reaction Ru(CH3)Cp(CO)2* → Ru(CH3)(CO)2* + (Cp)* on Ru(0001) precovered with 1.9 (Cp) per nm², 1.59 nm² cell by optB88-vdW//rev-vdW-DF2 (remark: the same calculation in rev-vdW-DF2 missed its lab check on clean surfaces' barriers; only an estimate, as no saddle converged) => reaction barrier measured from the adsorbed reactant 0.67 eV, E$_a$,app (from the gas-phase reactant) -2.06 eV
reaction SiH3N(CH3)2* → SiH2N(CH3)2* + H* on Si-terminated CoSi2(111) precovered with 2.7 Me-amd per nm², 1.49 nm² cell, Me-amd: N,N'-dimethylacetamidinate by r2SCAN+rVV10//rev-vdW-DF2 (remark: the same calculation in rev-vdW-DF2 missed its lab check on clean surfaces' barriers; an adsorbed state may be short-lived; the layer has a lower arrangement that the search missed) => reaction barrier measured from the adsorbed reactant 0.62 eV
the reaction Hf(NH3)Cp2Cl2* → Hf(HCl)(NH2)Cp2Cl* on Hf/N-terminated HfN(100) by optB88-vdW//rev-vdW-DF2 (remark: the same calculation in rev-vdW-DF2 missed its lab check; the barrier may be far too high, as the path may not begin at the reactant's lowest pose; only an estimate, as no saddle converged) => reaction barrier measured from the adsorbed reactant 2.13 eV
the reaction Rh(cod)(Cp)* → Rh(cyclo[CCHCHCHCH])(cod)* + H* on Rh(211), cod: 1,5-cyclooctadiene by optB88-vdW//rev-vdW-DF2 (remark: the same calculation in rev-vdW-DF2 missed its lab check; an adsorbate's ring lies on the surface, and has nearly left its metal) => reaction barrier measured from the adsorbed reactant 0.62 eV